DFT results

## ScCoGe2 (space group Immm)
PBE results
formation energy per atom: -0.6 eV per atom